Computed values

1. B2 CuSc (Pm-3m): MACE-MPA-0 (machine-learned potential) (remark: without LO-TO splitting) highest Γ-point phonon frequency 149 1/cm